Simulation summary

We ran HSE06 on r2SCAN geometries on a Ga atom (bonded to 4 O; 3.81 Å from the defect) at interstitial H (charge +1; as a hydroxyl; nearest metals Ga at 2.4 Å, Ga at 2.7 Å, Zn at 2.7 Å, Ga at 2.8 Å and Ga at 3.2 Å) in a-InGaZnO4 (remark: such values missed their lab check; a learned potential made the glass; includes a lasting rearrangement of the glass) and found that its gallium-71 quadrupolar coupling C_Q is 12.5 MHz. When a Ga atom (bonded to 4 O at 1.80 to 1.89 Å) (the lower in coupling of 2 such) in a-GaZnO (Ga:Zn = 2:1) (defect-free, melt-quenched sample 2) is calculated with r2SCAN with semicore states (remark: such values missed their lab check; a learned potential made the glass), the gallium-71 quadrupolar coupling C_Q is -25.7 MHz.